Calculated properties

| Compound | Symmetry | Case | Functional | Remark | Result |
|---|---|---|---|---|---|
| InGaZnO₄ | P2/m | Si(Ga) defect, Ga and Zn ordered in rows, charge +1, Cs symmetry, atom: the defect's Si, with 4 O as neighbours | r²SCAN | - | Einstein frequency along the stiffest axis (all other atoms fixed) 655 cm-1; single-atom vibrational frequency along the axis of intermediate stiffness with all other atoms frozen 636 cm-1; lowest principal Einstein frequency of the atom with the rest of the lattice held fixed 530 cm-1 |
| m-HfO₂ | - | Moᵢ defect, charge +2, spin 1, about Ci symmetry, nucleus: Hf with 7 O at 2.03 to 2.25 Å, 3.3 Å from the atom with the most spin, mean of 2 alike | r2SCAN on HSE06 geometries | hardly checked against measurements for such a metal; the ground state is unsure; the isotropic part lacks core polarization | ¹⁷⁷Hf Fermi contact hyperfine interaction 2.26 MHz; axial part (A∥ − A_iso)/2 of the ¹⁷⁷Hf hyperfine tensor 0.11 MHz |